Mo5WTa6 (#12), Hf_Mo (site 3 of 3), site fraction 1/10
functional: r²SCAN
energy of substitution: 0.94 eV

In2Pt (#225), Ta_Pt, site fraction 1/8
functional: HSE
energy of substitution: 4.46 eV

chalcopyrite zinc germanium arsenide (#122), Bi_Ge, site fraction 1/8
functional: r²SCAN
energy of substitution: 1.37 eV

Ti6Rh7Al16 (Fm-3m), Ni substituting for Rh (site 1 of 2), 1 in 7
functional: GGA-PBEsol
energy of substitution: 0.53 eV

ordered Cd0.25Zn0.75O (#31), Cu_Cd, site fraction 1/4
functional: r²SCAN+D3(BJ)-ATM
energy of substitution: 1.79 eV

Hf5Si3 (#193), In_Hf (15-fold site), site fraction 1/20
functional: OFR2
remark: doubtful: it includes the strain energy of another functional's geometry
energy of substitution: 2.08 eV

AgCu (R-3m), Ir substituting for Cu, 1 in 16
functional: r²SCAN
energy of substitution: 0.51 eV

La2Au4Al3Si (P-4m2), Pt substituting for Au (site 1 of 3), 1 in 16
functional: r²SCAN
energy of substitution: -0.79 eV

Ga4CaO7 (#15), B_Ga (site 2 of 2), site fraction 1/16
functional: r²SCAN+rVV10
remark: doubtful: it includes the strain energy of another functional's geometry
energy of substitution: -0.60 eV

In5N2As3 (#8), C_N, site fraction 1/6
functional: r²SCAN+SOC
remark: doubtful: it includes the strain energy of another functional's geometry
energy of substitution: 1.91 eV

Ga2Al4N3P3 (Cm), Si substituting for Ga (4-fold site), 1 in 4
functional: DFT-LDA
remark: doubtful: it includes the strain energy of another functional's geometry
energy of substitution: 0.40 eV

AlGa4Ni (#140), In_Ga, site fraction 1/16
functional: HSE
remark: doubtful: it includes the strain energy of another functional's geometry
energy of substitution: 0.44 eV

Au2YMg (#225), Ni_Au, site fraction 1/16
functional: HSE
energy of substitution: 1.25 eV

ordered Hf0.2Zr0.6Ti0.2N (#107), F_N (next to 4 Hf and 2 Zr), site fraction 1/25
functional: HSE
energy of substitution: 1.01 eV

Pb2Ag5O6 (#162), Bi_Ag (3-fold site), site fraction 1/10
functional: r²SCAN
energy of substitution: -0.34 eV

AuTa4SiC2 (#187), Cd_Au, site fraction 1/4
functional: MACE-MPA-0 (machine-learned potential)
energy of substitution: 0.47 eV